First-principles data

At the r²SCAN ΔSCF level, a metal with a share of the trapped electrons at interstitial H (charge -1; with two electrons trapped on metals) in amorphous InGaZnO4 with a low mass density of 4.75 g cm⁻³ (remark: not checked against measurements; a learned potential made the glass; without the cell's charged background, about 0.2 eV higher per unit of positive charge; some sites may ionize in a larger cell; some sites include a lasting rearrangement of the glass; most sites are probably less stable than at charge +1) shows a site-averaged In 3d CLS (32 In sites, site BE minus mean In BE in the defect-free film) of -0.59 eV, a lower end of the range of In 3d binding-energy shifts ΔE_b at 32 In sites (zero at the In mean of the film without defects) of -1.55 eV, a shift in In 3d core-electron binding energy (ΔCEBE) from the In average of the film without defects, maximum of 32 indium sites of 0.01 eV, a mean In 3d binding energy of the 6 sites bound to 2 O minus that of all In atoms in the defect-free film of -0.53 eV, a mean In 3d binding energy of the 17 sites bound to 3 O minus that of all In atoms in the defect-free film of -0.58 eV and a mean In 3d binding energy of the 6 sites bound to 4 O minus that of all In atoms in the defect-free film of -0.67 eV.